First-principles data

* SrTeF$_{6}$(100) [C2/m], film 8.9 angstroms in thickness: DFT-PBEsol mean NN distance 2.074 Å, film thickness t from the outermost nuclear positions 8.283 Å, shortest nearest-neighbor distance 1.890 Å
* VCr$_{7}$(100) [I4/mmm], film 4.0 angstroms in thickness: DFT-r2SCAN mean NN distance 2.267 Å, film thickness t from the outermost nuclear positions 2.161 Å, shortest nearest-neighbor distance 2.226 Å
* V$_{4}$ZnC$_{2}$S(11-20) [P-6m2], film 7.5 angstroms in thickness: DFT-r2SCAN mean NN distance 2.078 Å, film thickness t from the outermost nuclear positions 7.167 Å, shortest nearest-neighbor distance 1.892 Å
* Zr$_{4}$BTe$_{4}$(010) [C2/m], film 5.6 angstroms in thickness: DFT-PBEsol mean NN distance 2.521 Å, film thickness t from the outermost nuclear positions 4.522 Å, shortest nearest-neighbor distance 1.715 Å
* CaRu$_{2}$O$_{6}$(11-20) [P-31m], film 7.8 angstroms in thickness: DFT-r2SCAN mean NN distance 1.902 Å, film thickness t from the outermost nuclear positions 7.126 Å, shortest nearest-neighbor distance 1.722 Å
* ScGaAl, (001) film, about 8 Å thick (on the ordered crystal's own axes), with Cd for the outermost Ga: DFT-PBEsol mean NN distance 2.684 Å, thickness between the outermost atoms 7.013 Å, distance from a substituent to the closest unsubstituted atom of the slab 2.760 Å
* ScCuB [Cmcm], (100) surface, 3.4 Å film: DFT-r2SCAN mean NN distance 2.138 Å, film thickness t from the outermost nuclear positions 2.807 Å, shortest nearest-neighbor distance 1.728 Å
* nickel antimony sulfide(001) [P2$_{1}$3], film 8.8 angstroms in thickness: DFT-r2SCAN mean NN distance 2.360 Å, film thickness t from the outermost nuclear positions 7.527 Å, shortest nearest-neighbor distance 2.251 Å
* CsSnBi(11-20) [P6$_{3}$mc], film 9.2 angstroms in thickness: DFT-r2SCAN mean NN distance 3.249 Å, film thickness t from the outermost nuclear positions 8.217 Å, shortest nearest-neighbor distance 2.819 Å
* monoclinic 1T'-tungsten ditelluride, isolated sheet, thickness of 3 layers: r2SCAN+D3(BJ) mean NN distance 2.742 Å, thickness between the outermost atoms 18.43 Å, average interlayer spacing 7.141 Å
* Gd$_{2}$Pd$_{2}$In(100) [P4/mbm], film 3.8 angstroms in thickness: DFT-PBEsol mean NN distance 2.706 Å, film thickness t from the outermost nuclear positions 2.627 Å, shortest nearest-neighbor distance 2.692 Å
* Sr$_{2}$FeTaO$_{6}$(010) [P2$_{1}$/c], film 5.6 angstroms in thickness: DFT-HSE06 (remark: not the ground state) mean NN distance 1.984 Å, film thickness t from the outermost nuclear positions 4.738 Å, shortest nearest-neighbor distance 1.800 Å